Calculated properties

formula	space group	system	theory	result	expt.
Y5ScIr3Pd3	#44	-	r²SCAN	density 9.591 g/cm³; mean distance to the nearest neighbour 2.905 Å; lattice constant a 4.841 Å; lattice constant b 14.56 Å; lattice constant c 6.806 Å; mean distance from the Ir site to its 14 nearest neighbours 3.158 Å	-
CuCN	#183	-	rev-vdW-DF2	formation energy 0.32 eV per atom	CuCN (phase not stated): formation enthalpy 96.2 kJ/mol (298 K)
ordered Cd0.2Zn0.8S0.4Se0.6	#44	-3% (100) biaxial strain	HSE	longest distance from Se to its first shell of neighbours 2.597 Å; strain normal to the (100) plane 2.558 %	-
CsGdS2	#194	-	DFT-LDA	magnetic moment 1.75 μB per atom	-